crystal & symmetry & functional & remark & alloy formation enthalpy from the P63/mmc parent compounds Zr₂V₃Ir and Zr₂Mo₃Ir [meV atom⁻¹] \\
\hline
orthorhombic Zr₂VMo₂Ir & Cmcm, no. 63 & MS-B86bl & doubtful: it includes the strain energy of another functional's geometry & -21.11 \\